Calculations on ordered KNa₀.₅Li₀.₅S (space group No. 115) with DFT (r2SCAN) yield an electron effective mass m* of 0.34 m_0.
With r²SCAN+D3(BJ), we obtain for MgV₂Br₆ (space group No. 12) (remark: not the ground state) an electron effective mass m* of 1.55 m_0.
Calculations on CuPF6 (space group Fm-3m) with DFT (PBEsol) yield an electron effective mass m* of 0.55 m_0.
Calculations on Au3VSSe3 (space group R3m) with r²SCAN+rVV10 yield an electron effective mass m* of 1.79 m_0.
With optB88-vdW, we obtain for AgGaP₂S₆ (space group No. 5) an electron effective mass m* of 0.32 m_0.
Calculations on Rb2SeCl4IBr (space group I4mm) with DFT (r2SCAN) yield an electron effective mass m* of 0.46 m_0.
With r²SCAN+D3(BJ), we obtain for ordered Sr₀.₅Ca₀.₅WO₄ (space group No. 82) (remark: doubtful) an electron effective mass m* of 3.44 m_0.
With DFT (PBEsol), we obtain for BaInAlTe₄ (space group No. 125) an electron effective mass m* of 0.22 m_0.
With DFT (r2SCAN), we obtain for K4SeSO6 (space group P3m1) an electron effective mass m* of 1.79 m_0.
Calculations on BaSeSO₆ (space group No. 146) with DFT-LDA yield an electron effective mass m* of 1.85 m_0.
Calculations on ordered Mg₀.₇₅Hg₀.₂₅Se₀.₅Te₀.₅ (space group No. 156) with HSE12 yield an electron effective mass m* of 0.15 m_0.
With DFT-LDA, we obtain for ordered Cd₀.₂₅Hg₀.₂₅Zn₀.₅Te (space group No. 156) an electron effective mass m* of 0.04 m_0.
Calculations on ScGe2SbSe4S (space group Cm) with r²SCAN+rVV10 yield an electron effective mass m* of 0.26 m_0.
Calculations on Pb4CdS3Se2 (space group I4mm) with hybrid DFT (HSE06) yield an electron effective mass m* of 0.21 m_0.
With DFT (r2SCAN), we obtain for Ba₃OTe₂ (space group No. 164) an electron effective mass m* of 0.42 m_0.
Calculations on Al6PAs5 (space group C222) with r²SCAN+D3(BJ)-ATM yield an electron effective mass m* of 0.31 m_0.